Simulation summary

Calculations on a two-dimensional structure of BiAs3S6 (P21/m) (layer count 1) with optB86b-vdW yield a valence band maximum below the vacuum level of 5.4 eV.

With HISS, we obtain for the ordered AgTe0.5SSe0.5 (010) surface (Cmc21) (t_film = 4.2 Å) a valence band maximum below the vacuum level of 6.0 eV.

With DFT-LDA, we obtain for the Te_I defect in a sheet of RhClI2 (1/16 substitution) (remark: doubtful) a valence band maximum below the vacuum level of 5.5 eV.

Calculations on the Rb2CaBr4 (110) surface (C2/m) (t_film = 8.2 Å) with HSE06 hybrid DFT yield a valence band maximum below the vacuum level of 7.2 eV.

With HSE06 hybrid DFT, we obtain for the ordered In0.75Ga0.25P0.75Sb0.25 (010) surface (Amm2) (t_film = 16.7 Å) a valence band maximum below the vacuum level of 4.9 eV.

Calculations on the (111) surface of Rb2PoBr6 (Fm-3m) (18.7 Å film) with HSE06 hybrid DFT yield a valence band maximum below the vacuum level of 7.0 eV.

With r²SCAN+D3(BJ), we obtain for a sheet of Hf3S5Te (P31m) (1 layer) a valence band maximum below the vacuum level of 6.1 eV.

With DFT-LDA, we obtain for the Li2BaSiTe4 (100) surface (I-42m) (t_film = 15.0 Å) a valence band maximum below the vacuum level of 5.6 eV.

Calculations on the BaCuO2 (10-10) surface (P3121) (t_film = 6.5 Å) with r²SCAN+rVV10 yield a valence band maximum below the vacuum level of 2.9 eV.

Calculations on the (11-20) surface of Zn5S2SeTe2 (R3m) (6.0 Å film) with N12 yield a valence band maximum below the vacuum level of 5.4 eV.

Calculations on the (11-20) surface of Sr2TeBr2 (P-3m1) (7.1 Å film) with TASK yield a valence band maximum below the vacuum level of 4.7 eV.

Calculations on the CsHgTlCl6 (11-20) surface (P312) (t_film = 13.7 Å) with r2SCAN meta-GGA yield a valence band maximum below the vacuum level of 7.7 eV.

With r2SCAN meta-GGA, we obtain for the (110) surface of Mn2Ag2AlS6 (C2/m) (9.7 Å film) a valence band maximum below the vacuum level of 5.7 eV.

With N12, we obtain for the CsIO3 (110) surface (Pmn21) (t_film = 15.0 Å) a valence band maximum below the vacuum level of 5.7 eV.

Calculations on a two-dimensional structure of ordered MoSe0.5Te1.5 (P2/m) (4-layer slab) with HSE12 yield a valence band maximum below the vacuum level of 5.3 eV.

With vdW-DF3-opt1, we obtain for a two-dimensional structure of ordered Hf0.8Ti0.2S0.2Se1.8 (Cm) (layer count 1) a valence band maximum below the vacuum level of 5.7 eV.

With r²SCAN+D3(BJ), we obtain for the LaAuS2 (010) surface (C2/m) (t_film = 6.9 Å) a valence band maximum below the vacuum level of 4.9 eV.

With r2SCAN meta-GGA, we obtain for the RbLiGeF6 (11-20) surface (P312) (t_film = 10.4 Å) a valence band maximum below the vacuum level of 7.2 eV.

Calculations on the hexagonal LaH3O3 (0001) surface (t_film = 3.8 Å) with BLYP yield a valence band maximum below the vacuum level of 5.7 eV.

Calculations on the MgZn2O3 (010) surface (Cc) (t_film = 4.8 Å) with HISS yield a valence band maximum below the vacuum level of 7.0 eV.

Calculations on a two-dimensional structure of PtS2 (R-3m) (layer count 1) with r²SCAN+D3(BJ) yield a valence band maximum below the vacuum level of 6.6 eV.

Calculations on a slab cut parallel to the (11-20) plane of SrCuAs (film thickness ~8 Å, plane indexed on the ordered lattice, P replacing the outermost As atoms) with TM yield a valence band maximum below the vacuum level of 3.1 eV.

Calculations on the K2AgAuTe2 (11-20) surface (P-6m2) (t_film = 9.4 Å) with BEEF-vdW yield a valence band maximum below the vacuum level of 4.8 eV.

Calculations on the (11-20) surface of Cd3Zn2SSe4 (R3m) (8.3 Å film) with HSE06 hybrid DFT yield a valence band maximum below the vacuum level of 6.4 eV.